First-principles data

formula; space group; system; functional; calculated largest spacing between adjacent energy levels near the Fermi level [eV]; calculated electronic gap between occupied and empty levels [eV]
Mg4TiSiO8; C2/m, No. 12; -; DFT (r2SCAN); 3.185; 3.185
Sr3Sn2O7; Cmcm, No. 63; Rb_Sr (5-fold site), sublattice concentration 1/6; DFT (r2SCAN); 2.799; 0.000